First-principles data

| Formula | Symmetry | Functional | Bulk modulus B [GPa] |
|---|---|---|---|
| Ba2BiCu3O6 | P4/mmm | r²SCAN | 100 |
| C4Ti3V | I4/mmm | r²SCAN | 277 |
| JDF-L1 (Na2TiSi4O11·2H2O) | - | r²SCAN | 52 |
| Co4Ga5Pd | P4/mmm | r²SCAN | 178 |
| AuBiOTe | P4/nmm | r²SCAN | 78 |
| As2BiPd | C2/m | r²SCAN | 77 |
| S5Y6 | C2/m | r²SCAN | 89 |
| Au2BiLa | P63/mmc | r²SCAN+rVV10 | 85 |